Simulation summary

Crystal	Space group	Functional	Result
Mg2LaYPd2Si4	C222	DFT (r2SCAN)	density 5.366 g/cm³; mean distance to the nearest neighbour 2.598 Å; lattice constant a 5.847 Å; lattice constant b 10.87 Å; lattice constant c 5.858 Å; mean distance from La to its 16 nearest neighbours 3.287 Å
InHgBr	F-43m, No. 216	hybrid DFT (HSE06)	density 5.924 g/cm³; mean distance to the nearest neighbour 3.301 Å; lattice constant a 7.624 Å; mean distance from the Br site to its 4 nearest neighbours 3.301 Å
Hg3BeS4	P-43m, No. 215	DFT (r2SCAN)	density 6.818 g/cm³; mean distance to the nearest neighbour 2.299 Å; lattice constant a 5.646 Å; mean distance from the Hg site to its 4 nearest neighbours 2.562 Å
Pb2AgYS4	P2/m, No. 10	DFT (r2SCAN)	density 6.406 g/cm³; mean distance to the nearest neighbour 2.823 Å; lattice constant a 6.966 Å; lattice constant b 4.065 Å; lattice constant c 7.168 Å; β of the conventional cell 109.2 °